Calculated properties

Within PBE0-D3(BJ)//ωB97X-D3(BJ), gas-phase ligand exchange between NbF₅ and AlH₃ to form NbHF₄ and AlH₂F (remark: not checked against measurements) is found to have an enthalpy of reaction at 298 K of -24.7 kJ mol⁻¹. Within PW6B95-D3(BJ)//ωB97X-D3(BJ), gas-phase ligand exchange between SiHCl₃ and Al(CH₃)₃ to form SiHCl₂CH₃ and Al(CH₃)₂Cl (remark: not checked against measurements) is found to have an enthalpy of reaction at 298 K of -93.6 kJ mol⁻¹. the gas-phase reaction Ge(hmds)2 + NH3 → Ge(NH2)(hmds) + SiMe3(NHSiMe3) (hmds: bis(trimethylsilyl)amido) was studied in ωB97M(2)//PBE0-D3(BJ) (remark: not checked against measurements), where its reaction enthalpy at 298 K equals -9.6 kJ mol⁻¹. Within ωB97M-V//PBE0-D3(BJ), the gas-phase reaction Si3H8 + HF → SiH(SiH3)2F + H2 is found to have a reaction enthalpy at 298 K of -96.2 kJ mol⁻¹, a ΔG_rxn at 298 K and 1 bar of -91 kJ mol⁻¹, a ΔG_rxn at 500 K and 1 bar of -89 kJ mol⁻¹ and a ΔG_rxn at 700 K and 1 bar of -86 kJ mol⁻¹. the gas-phase abstraction AlCl3 + SiCl3 → AlCl2 + SiCl4 was studied in PBE0-D3(BJ)//ωB97X-D3(BJ), where its enthalpy of reaction at 298 K equals 24.2 kJ mol⁻¹. the gas-phase silylation Si(CH3)3(N(CH3)2) + Si2H6 → CH3N(CH3)Si(CH3)2SiH3 + SiH3CH3 was studied in PW6B95-D3(BJ)//ωB97X-D3(BJ) (remark: not checked against measurements), where its enthalpy of reaction at 298 K equals 8.6 kJ mol⁻¹. Within ωB97M-V//PBE0-D3(BJ), the gas-phase reaction Al(CH3CH(CH2)CH3)Br2 → AlBr2 + CH3CH(CH2)CH3 (remark: not checked against measurements) is found to have a reaction enthalpy at 298 K of 335.3 kJ mol⁻¹. the gas-phase abstraction InCl3 + H → InCl2 + HCl was studied in r²SCAN-D4//ωB97X-D3(BJ), where its enthalpy of reaction at 298 K equals -77.4 kJ mol⁻¹. Within r²SCAN-D4//PBE0-D3(BJ), the gas-phase reaction Ge(NEt2)4 → Ge(NHEt)(NEt2)3 + C2H4 (remark: not checked against measurements) is found to have a reaction enthalpy at 298 K of 74.5 kJ mol⁻¹. the gas-phase silylation reaction WOCl₄ + SiH₄ → WO(SiH₃)Cl₃ + HCl was studied in PBE0-D3(BJ)//ωB97X-D3(BJ) (remark: not checked against measurements), where its enthalpy of reaction at 298 K equals 61.6 kJ mol⁻¹. Within rev-vdW-DF2//PBE0-D3(BJ), the gas-phase reaction Al(CH3)2Cp → Al(CH3)Cp + CH3 (remark: not checked against measurements) is found to have a reaction enthalpy at 298 K of 304.9 kJ mol⁻¹. Within CCSD(T)//PBE0-D3(BJ), the gas-phase reaction B(OMe)3 + NH3 → B(NH2)(OMe)2 + MeOH (remark: not checked against measurements) is found to have a reaction enthalpy at 298 K of 38.7 kJ mol⁻¹. Within CCSD(T)//ωB97X-D3(BJ), the gas-phase silylation reaction NbCl₅ + SiHCl₃ → Nb(SiCl₃)Cl₄ + HCl (remark: not checked against measurements) is found to have an enthalpy of reaction at 298 K of 95.3 kJ mol⁻¹. Within r²SCAN+rVV10//PBE0-D3(BJ), the gas-phase reaction CH3N(CH3)CH2CH2NCH2 → CH3N(CH3)CHCH2 + CH2NH (remark: not checked against measurements) is found to have a reaction enthalpy at 298 K of 55.9 kJ mol⁻¹. Within PW6B95-D3(BJ)//ωB97X-D3(BJ), gas-phase ligand exchange between SiHCl₃ and SiH₂Cl₂ to form SiCl₄ and SiH₃Cl (remark: not checked against measurements) is found to have an enthalpy of reaction at 298 K of 7.3 kJ mol⁻¹. Within CCSD(T)//PBE0-D3(BJ), the gas-phase reaction NiF2 + NH3 → NiF(NH2) + HF (remark: not checked against measurements; the program warned about an electronic state; a large T1 diagnostic) is found to have a reaction enthalpy at 298 K of 13.6 kJ mol⁻¹.